Simulation summary

We ran GGA-PBEsol on NbCo$_{4}$Al (space group F-43m) (remark: without LO-TO splitting) and found that its top zone-centre optical mode is 408 cm⁻¹.

When Rb$_{3}$RhH$_{6}$ (space group Fm-3m) is calculated with r2SCAN meta-GGA (remark: without LO-TO splitting), the top zone-centre optical mode is 1934 cm⁻¹.

We ran BEEF-vdW on Li$_{2}$CaTiO$_{4}$ (space group I-42m) (remark: without LO-TO splitting) and found that its top zone-centre optical mode is 696 cm⁻¹.

When HfSnO (space group P3m1) is calculated with GGA-PBEsol (remark: without LO-TO splitting), the top zone-centre optical mode is 401 cm⁻¹.

When MnZn12 (space group Im-3) (on the lattice of MnAl12) is calculated with GGA-PBEsol (remark: without LO-TO splitting), the top zone-centre optical mode is 203 cm⁻¹.

When HfRhBi (space group F-43m) is calculated with PET-OMAD-S (machine-learned potential) (remark: without LO-TO splitting), the top zone-centre optical mode is 181 cm⁻¹.

We ran HSE06 hybrid DFT on Nb$_{3}$N$_{2}$ (space group R-3c) (remark: without LO-TO splitting) and found that its top zone-centre optical mode is 612 cm⁻¹.

We ran r2SCAN+D3(BJ)-ATM on Ba3Sc2Cu2O5S2 (space group I4/mmm) (-2.25% uniaxial strain along [001], other dimensions held) (remark: without LO-TO splitting) and found that its top zone-centre optical mode is 738 cm⁻¹.